monoclinic Mg2ScZn9 (C2/m, #12), neutral interstitial B atom, 36-atom cell, from the pure elements; PET-OMat-S (machine-learned potential); defect formation energy: 2.1 eV
tetragonal Sr2RhAgN (P4/mmm, #123); r2SCAN+SOC; N(E) within ~0.4 eV of EF: 0.381 states/eV per atom
rhombohedral MgScPd4Ga2 (R-3m, #166), neutral Sc vacancy defect, 32-atom cell, from the pure elements; r2SCAN+D3(BJ)-ATM; defect formation energy: 2.7 eV
cubic In6Ga2PtO8 (Fm-3m, #225); DFT (r2SCAN); compression modulus: 144 GPa